Computed values

CoPdZn6 [P4/mmm], Au substituting for Pd, 1 in 4 by PBEsol -> density of states within about 0.4 eV of the Fermi energy 0.509 states/eV per atom
tetragonal Ti8MnCu3 [P4/mmm], substitutional Pt impurity at the Cu site (site 1 of 2), site fraction 1/12 by PBEsol -> density of states within about 0.4 eV of the Fermi energy 1.004 states/eV per atom
rhombohedral Hf2CSb [R-3m], substitutional N impurity at the C site, site fraction 1/7 by r²SCAN+SOC -> density of states within about 0.4 eV of the Fermi energy 0.486 states/eV per atom
Mg2LaCd3 [Amm2] by BLYP -> density of states within about 0.4 eV of the Fermi energy 0.620 states/eV per atom